When SrFeCO2 in P4/mmm (spins alternating (100) planes) is calculated with HSE06, the calculated energy band gap is 0.00 eV.
We ran PBE on AlBNSb in R3m and found that its density of electronic states g(E) within roughly 0.2 eV on either side of the Fermi level is 0.141 states/eV per atom.
We ran PBE+D4 on In3AlGa2As6 in P31m and found that its ΔEf is -0.21 eV atom⁻¹.
When YAl4BN6 in P3m1 is calculated with PBEsol, the V/N is 10.8 Å3/atom.